Calculated properties

r2SCAN meta-GGA predicts that the (30-1) surface of MnSc2Se2S2 [Cm] has a surface energy per unit area of 0.53 J m-2. r2SCAN, initial state alone predicts that As16S17 [P1, triclinic] (element: As) has a mean initial-state As 3d5/2 core-level binding energy of 40.70 eV and a span of 3d5/2 core-level energies over all arsenic sites without final-state effects of 0.63 eV. r2SCAN meta-GGA predicts that HfCoGe2 [Pbam] has a highest magnetic moment on any atom of 1.04 μB, a magnetization of 0.00 T, a magnitude of the spin polarization at the Fermi level of 0.00 % and a min(E_non-FM) − EFM of -7 meV per magnetic atom. r2SCAN meta-GGA gives Fe5Ni3 [Cmmm, orthorhombic] a shear modulus μ of 77 GPa and an elastic modulus of 202 GPa. r2SCAN meta-GGA gives EuZnSi [P63/mmc, hexagonal] an enthalpy of formation of -0.58 eV per atom. r2SCAN meta-GGA gives a TiNb2C2(01-18) slab [R-3m, rhombohedral] a surface energy per unit area of 2.45 J m-2. HSE06 hybrid DFT predicts that Nd5Co2O12 [C2/m] has an enthalpy of formation of -2.57 eV per atom. HSE06 hybrid DFT gives parascandolaite (KMgF3) a calculated band-gap energy of 9.61 eV.